{"formula": "La4NiB14", "sg": "P4/mnc", "xc": "DFT (r2SCAN)", "imaginary part of the interband dielectric function at 0.5 eV": 73, "imaginary part of the interband dielectric function at 0.75 eV": 35, "imaginary part of the interband dielectric function at 1 eV": 23, "imaginary part of the interband dielectric function at 1.25 eV": 17, "imaginary part of the interband dielectric function at 1.5 eV": 13, "imaginary part of the interband dielectric function at 2 eV": 9.9}
{"formula": "Y2Ag3BiSe6", "sg": "C2/m", "xc": "r2SCAN shifted to the HSE06 gap + SOC", "long-wavelength limit of the optical refractive index n∞": 3.31, "ε_inf": 11.0, "refractive index at 589 nm": 4.30, "optical birefringence (λ → ∞)": 0.198, "birefringence Δn at 589 nm": 0.308, "absorption threshold for vertical transitions at α = 1 μm⁻¹ [eV]": 1.65}
{"formula": "KCeInSe3", "sg": "P21/m", "xc": "r2SCAN+rVV10", "Drude plasma energy ħΩ_p [eV]": 1.07, "square root of the mean-square Fermi velocity [×10⁵ m/s]": 1.08, "figure of merit ρ0λ [×10⁻¹⁶ Ω m²]": 116, "minimum unscreened plasma frequency [eV]": 0.12, "Drude plasma energy (maximum over directions) [eV]": 1.82, "ρ × λ (best axis) [×10⁻¹⁶ Ω m²]": 40.4}
{"formula": "HfTiPd4", "sg": "C2/m", "xc": "DFT (r2SCAN)", "average net Bader charge per Hf atom [e]": 1.77, "average net Bader charge per Ti atom [e]": 1.53, "average net Bader charge per Pd atom [e]": -0.82}
{"formula": "Ni12GaSi3", "sg": "P4/mmm", "xc": "DFT (r2SCAN)", "zz component of the Ga electric-field-gradient tensor in its principal axis system [×10²¹ V/m²]": 0.65, "quadrupole asymmetry parameter for gallium": 0.00, "unsigned quadrupole coupling constant (QCC) of Ga [MHz]": 2.69, "highest ν_NQR(Ga) [MHz]": 1.34}
{"formula": "NaMgHgSb", "sg": "F-43m", "xc": "DFT (r2SCAN)", "cell volume per atom [Å³/atom]": 24.0}
{"formula": "CaPdZnGa", "sg": "R3m", "xc": "DFT (r2SCAN)", "zz component of the Ca electric-field-gradient tensor in its principal axis system [×10²¹ V/m²]": -2.32, "quadrupole asymmetry parameter for calcium": 0.00, "unsigned quadrupole coupling constant (QCC) of Ca [MHz]": 2.29, "highest ν_NQR(Ca) [MHz]": 0.490, "zz component of the Pd electric-field-gradient tensor in its principal axis system [×10²¹ V/m²]": 10.5, "quadrupole asymmetry parameter for palladium": 0.00}
{"formula": "Rb5N2I4", "sg": "P2/m", "xc": "r2SCAN+rVV10", "total spin moment M_spin with spin–orbit coupling (SOC) [μB per formula unit]": 1.00}